Computed values

We ran r²SCAN on r²SCAN+rVV10 geometries on a surface Mo atom (bonded to O and 10 Mo, and to S of the adsorbate; 1.1 Å below the adsorbate-free surface's top heavy atom) beside intact adsorbed H2S on Mo(110)-(2×1)-O (θ = 1/2, 3-fold hollow sites) (coverage 0.89 × 10¹⁴ cm⁻²) (remark: at best metastable, as a reacted form is lower) and found that its Q_Bader of Mo (ground state) is 0.44 e and its Bader charge of Mo with the core hole (hole charge included) is 0.00 e.